| Compound | Space group | Method | Remark | E_form [eV/atom] |
|---|---|---|---|---|
| Hf6InGaN | F-43m | DFT (PBEsol) | - | -0.59 |
| Ag2Rh5 | I4/mmm | DFT (PBEsol) | - | 0.09 |
| ScHfIn | P4/nmm | DFT (PBEsol) | - | -0.23 |
| AgS2TaO7 | Cmcm | DFT (LDA) | doubtful: it includes the strain energy of another functional's geometry | -1.79 |